Computed values

Within DFT-r2SCAN, BaZnAsF (space group P4/nmm) is found to have an EFG Vzz (Ba) of 0.51 ×10²¹ V/m², a (Vxx − Vyy)/Vzz at the Ba site of 0.00, an absolute value of the nuclear quadrupole coupling constant of barium of 2.93 MHz, a highest zero-field quadrupole resonance frequency of the Ba nuclei of 1.46 MHz, an EFG Vzz (Zn) of -0.42 ×10²¹ V/m² and a (Vxx − Vyy)/Vzz at the Zn site of 0.00.
Within DFT-r2SCAN, Fe2Co2Al7 (space group C2/m) is found to have an EFG Vzz (Fe) of -5.02 ×10²¹ V/m², a (Vxx − Vyy)/Vzz at the Fe site of 0.52, an EFG Vzz (Co) of 1.52 ×10²¹ V/m², a (Vxx − Vyy)/Vzz at the Co site of 0.70, an absolute value of the nuclear quadrupole coupling constant of cobalt of 15.5 MHz and a highest zero-field quadrupole resonance frequency of the Co nuclei of 3.14 MHz.
NiYO3 (space group R-3c) was studied in r2SCAN+U, where its EFG Vzz (Y) equals 10.1 ×10²¹ V/m², its (Vxx − Vyy)/Vzz at the Y site equals 0.00, its EFG Vzz (Ni) equals -0.76 ×10²¹ V/m², its (Vxx − Vyy)/Vzz at the Ni site equals 0.00, its absolute value of the nuclear quadrupole coupling constant of nickel equals 2.97 MHz and its highest zero-field quadrupole resonance frequency of the Ni nuclei equals 1.49 MHz.
Within DFT-r2SCAN, ZnTi3N (space group P63/mmc) is found to have an EFG Vzz (Ti) of -5.10 ×10²¹ V/m², a (Vxx − Vyy)/Vzz at the Ti site of 0.69, an absolute value of the nuclear quadrupole coupling constant of titanium of 30.5 MHz, a highest zero-field quadrupole resonance frequency of the Ti nuclei of 6.20 MHz, an EFG Vzz (Zn) of 0.00 ×10²¹ V/m² and an EFG Vzz (N) of -1.66 ×10²¹ V/m².